DFT results

HSE06+D3(BJ) run on YPSe4 (space group P-1, No. 2), free-standing 2D crystal, 1L nanosheet finished: effective mass of electrons = 0.82 m_e
HISS run on La2SeF2Cl2 (space group R-3m, No. 166) finished: effective mass of electrons = 0.60 m_e
vdW-DF-C09 run on LuScInF7 (space group Immm, No. 71) finished: effective mass of electrons = 1.05 m_e
r2SCAN+rVV10 run on MnPdO4 (space group C2/m, No. 12), free-standing 2D crystal, N = 2 layers (remark: not the ground state; doubtful) finished: effective mass of electrons = 1.59 m_e
MGGAC run on Ag2GeTe3 (space group Cmc21, No. 36) (remark: doubtful) finished: effective mass of electrons = 0.15 m_e
EV93 run on LiTaIrAl (space group F-43m, No. 216) finished: effective mass of electrons = 0.36 m_e
r2SCAN meta-GGA run on Ba3Sr3TiO8 (space group C2/m) (remark: doubtful: two programs disagree under PBEsol) finished: effective mass of electrons = 0.63 m_e
rVV10 run on TiP2O6F2 (space group P-3m1) (remark: doubtful) finished: effective mass of electrons = 1.41 m_e